| crystal | space group | method | average QTAIM atomic volume of Hf [Å^3] | average QTAIM atomic volume of V [Å^3] | average QTAIM atomic volume of C [Å^3] |
|---|---|---|---|---|---|
| Hf2V2C3 | C2/m, no. 12 | r2SCAN | 12.9 | 10.5 | 12.6 |